crystal & system & method & remark & initial-state O 1s binding-energy shift (relative to its element's mean in the defect-free film) [eV] & initial-state O 1s binding-energy shift (relative to the same atom without the defect) [eV] \\
\hline
amorphous InGaZnO_x (In/Ga/Zn molar ratio 1/4/1) & O atom (bonded to 1 In and 2 Ga; 3.75 Å from the defect) at interstitial H (charge -1; as a hydroxyl; nearest metals Ga at 2.3 Å, Ga at 2.5 Å, Ga at 2.5 Å, Ga at 2.9 Å and In at 3.3 Å) & DFT-r2SCAN & not checked against measurements; a learned potential made the glass; metals trap two of the electrons, and in HSE06 such forms are almost never as stable as charge +1; includes a lasting rearrangement of the glass; without the cell's charged background, about 0.2 eV higher per unit of positive charge; with the core hole its sign may differ & -0.22 & 0.14 \\
amorphous oxide of In and Ga in the atomic ratio 2:1 & O atom (bonded to 3 In and 1 Ga; 2.77 Å from the defect) at an O vacancy holding one H (charge -1; as H on metal; the missing O was bonded to 1 In and 2 Ga; nearest metals Ga at 1.8 Å, Ga at 2.0 Å, In at 2.4 Å, Ga at 2.8 Å and In at 3.1 Å) & DFT-r2SCAN & not checked against measurements; a learned potential made the glass; it may ionize in a larger cell; metals trap two of the electrons, and in HSE06 such forms are almost never as stable as charge +1; without the cell's charged background, about 0.2 eV higher per unit of positive charge; with the core hole its sign may differ & 0.39 & 0.14 \\